First-principles data

According to r²SCAN, ZrTiCoGe (Pmc21) (remark: doubtful: the cell and its end members may not have kept one structure) has a mixing enthalpy with respect to Pmc21 Zr₂CoGe and Pmc21 Ti₂CoGe of 22.56 meV/atom.